Fe6IrAl (C2/m, No. 12)
functional: HSE06
theoretical E_g: 0.00 eV

NbOBrI2 (C2, No. 5), neutral O vacancy defect (VO), 30-atom simulation cell
functional: r²SCAN+D3(BJ)-ATM
net spin magnetisation per cell: 2 Bohr magnetons